Simulation summary

Compound & Symmetry & System & Theory & Remark & Result & expt. \\
\hline
ordered Mg$_{0.75}$Zn$_{0.25}$O & Cmmm, #65 & under 2 GPa & DFT (PBEsol) & without LO-TO splitting & highest phonon wavenumber at q = 0 (without LO–TO splitting) 565 cm^-1 & - \\
rock-salt CaO & Fm$\bar{3}$m, #225 & - & BLYP+D3 & - & theoretical E$_g$^dir 4.106 eV & smallest direct gap = 6.88 eV (NaCl type, single crystal, 2 K, direct gap at X point) \\
IrRhPt10 & C2/m & +4.5% biaxial strain in the (001) plane & HSE06 hybrid DFT & - & average volume per atom 15.2 Å^3/atom & - \\
Au$_3$Ti & Pm$\bar{3}$m, #221 & - & MACE-MPA-0 (machine-learned potential) & - & softest optical mode frequency at q = 0 (negative if unstable) 48.67 cm^-1 & - \\
As$_3$BN$_4$ & P$\bar{4}$3m, #215 & - & r2SCAN meta-GGA & - & average volume per atom 11.8 Å^3/atom & - \\
AuLiH$_2$ & R$\bar{3}$m, #166 & [11$\bar{2}$0] axis strained by -3%, remaining dimensions unchanged & DFT (PBEsol) & without LO-TO splitting & highest phonon wavenumber at q = 0 (without LO–TO splitting) 2003 cm^-1 & - \\
ordered Sr$_2$Zn$_{0.5}$Cd$_{0.5}$Bi$_2$ & Cm, #8 & +3.6% (001) biaxial strain, out-of-plane dimension fixed & r2SCAN meta-GGA & without LO-TO splitting & highest phonon wavenumber at q = 0 (without LO–TO splitting) 140 cm^-1 & - \\
V$_2$HfB$_6$ & P6/mmm, #191 & - & r2SCAN meta-GGA & - & E$_{form}$ -0.80 eV atom⁻¹ & - \\
Zn$_3$CaSr$_2$Ba$_6$ & Cmm2, #35 & - & HSE06 hybrid DFT & - & average volume per atom 47.1 Å^3/atom & - \\
AuInTe2 & I-42d & - & r2SCAN meta-GGA & - & average volume per atom 33.4 Å^3/atom & - \\
V$_2$CAl & R$\bar{3}$m, #166 & at the lattice parameters of V$_2$CSn & DFT-LDA & - & density of states within about 0.2 eV of the Fermi energy 0.937 states/eV per atom; average v$_F$ 2.519 10⁵ m/s & - \\
LaCa$_4$B$_3$O$_{10}$ & Cm, #8 & - & GW (G₀W₀@HSE06) & - & theoretical E$_g$^dir 6.900 eV & - \\
ordered Cd$_{0.2}$Hg$_{0.6}$Zn$_{0.2}$S & R3m, #160 & under 1 GPa & Stillinger-Weber (force field) & without LO-TO splitting & highest phonon wavenumber at q = 0 (without LO–TO splitting) 453 cm^-1 & - \\
InAgPdCo & Pmmm, #47 & +1.5% shear deformation between [001] and [010] & v2-sregTM & - & density of states within about 0.2 eV of the Fermi energy 0.414 states/eV per atom; average v$_F$ 4.856 10⁵ m/s; spin polarisation near the Fermi level -11.33 %; highest spin magnetic moment among all atomic sites 1.720 μ_B & - \\
CdCN$_2$ & R$\bar{3}$m, #166 & +0.5% (0001) biaxial strain & DFT-LDA & - & average ε$_∞$ 4.582; direction-averaged n(0) 2.140; Δn (n$_e$ − n$_o$) 0.726 & - \\
ordered CdSe$_{0.25}$S$_{0.5}$Te$_{0.25}$ & Pm, #6 & - & r2SCAN meta-GGA & - & E$_{form}$ -0.72 eV atom⁻¹ & - \\